Computed values

Compound  Symmetry  Case  measured  Functional  Remark  Calculated electronic band gap [eV]
Nb3B2  P4/mbm  (100) surface, 9.2 Å film  bulk Nb3B2 (P4/mbm): band gap 0 eV (metallic, no gap)  GGA-PBE  -  0.00
HfSiC2  R3m  (11-20) surface, 5.0 Å film  -  RPBE  doubtful: the gap is so narrow that the bands may be crossed or inverted  0.08